Calculated properties

| Formula | System | Theory | Remark | C_Q(⁶⁷Zn) [MHz] |
|---|---|---|---|---|
| amorphous InGaZnO4 | Zn atom (bonded to 4 O; 3.81 Å from the defect) at an O vacancy (charge 0; the missing O was bonded to 3 In; nearest metals In at 1.7 Å, In at 1.8 Å, In at 2.1 Å, Zn at 3.1 Å and In at 3.2 Å) | HSE06 on r2SCAN geometries | such values missed their lab check; a learned potential made the glass | 22.7 |